Calculated properties

Q: What does ωB97X-D3(BJ) give for gaseous GaCl(OEt) (name: chloro(ethoxo)gallium)?
A: The Ga–Cl separation is 2.159 Å, the Ga–O separation is 1.791 Å and the θ(Cl–Ga–O) is 115 degrees.

Q: What does PBE0-D3(BJ) give for gaseous GaCl2(O2CH)?
A: The Ga-L bond length (L bound through Cl) is 2.107 Å, the Ga-L bond length (L bound through O) is 1.989 Å, the central Ga atomic charge from intrinsic atomic orbitals is 0.98 e and the Bader partial charge on the Ga centre is 1.76 e.

Task: estimate the ωB97X-D3(BJ) result for gaseous GaCl3(CO)⁻ (doublet, anion of: carbonyltrichlorogallium).
Answer: distance from the gallium centre to a ligand chlorine atom 2.204 Å, Ga–C separation 2.075 Å, smallest ∠(C–Ga–Cl) 107 degrees, max. bond angle C-Ga-Cl 114 degrees, smallest angle subtended at gallium by two bonded chlorine atoms 109 degrees and maximum Cl–Ga–Cl valence angle 110 degrees

Task: estimate the PBE0-D3(BJ) result for gaseous GaCl3(NH3).
Answer: Ga-L bond length (L bound through Cl) 2.148 Å, Ga-L bond length (L bound through N) 2.061 Å, central Ga atomic charge from intrinsic atomic orbitals 0.80 e and Bader partial charge on the Ga centre 1.67 e

Q: What does ωB97X-D3(BJ) give for gaseous GaCl3(CO) (name: carbonyltrichlorogallium)?
A: The distance from the gallium centre to a ligand chlorine atom is 2.129 Å, the Ga–C separation is 2.335 Å, the smallest ∠(C–Ga–Cl) is 96 degrees, the max. bond angle C-Ga-Cl is 97 degrees and the Cl–Ga–Cl valence angle is 119 degrees.

Task: estimate the ωB97X-D3(BJ) result for gaseous GaCl(NEt2) (name: chloro(diethylamido)gallium).
Answer: Ga–Cl separation 2.177 Å, Ga–N separation 1.833 Å and θ(Cl–Ga–N) 114 degrees

Task: estimate the ωB97X-D3(BJ) result for gaseous GaClBr2⁺ (doublet, cation of: dibromochlorogallium).
Answer: Ga–Cl separation 2.045 Å, distance from the gallium centre to a ligand bromine atom 2.298 Å, Br–Ga–Br valence angle 80 degrees and θ(Br–Ga–Cl) 140 degrees

Q: What does PBE0-D3(BJ) give for gaseous GaCl2(OAc)?
A: The Ga-L bond length (L bound through Cl) is 2.111 Å, the closest Ga-O separation between the central atom and its ligands is 1.968 Å, the longest Ga–O coordination distance at the Ga center is 1.972 Å, the central Ga atomic charge from intrinsic atomic orbitals is 0.99 e and the Bader partial charge on the Ga centre is 1.76 e.